First-principles data

[GGA-PBEsol] corundum (alumina), In dopant on an Al site (In_Al), charge -2, In relaxed off the site: on-site force constant of In along the softest direction = 7.3 eV/Å², on-site IFC of In (intermediate axis) = 18.0 eV/Å², In self-force constant along the stiffest principal axis = 18.0 eV/Å²
[GGA-PBEsol] diamond cubic Si (Fd-3m), In on Si's site, charge -1: diagonal element of the isotropic on-site force-constant matrix of In = 10.5 eV/Å²
[r²SCAN] indium gallium zinc oxide (ZnInGaO₄) (No. 160), ordered model: on-site force constant of In along the softest direction = 10.2 eV/Å², on-site IFC of In (intermediate axis) = 19.5 eV/Å², In self-force constant along the stiffest principal axis = 19.5 eV/Å²
[GGA-PBEsol] zinc-blende indium phosphide (No. 216): diagonal element of the isotropic on-site force-constant matrix of In = 8.9 eV/Å²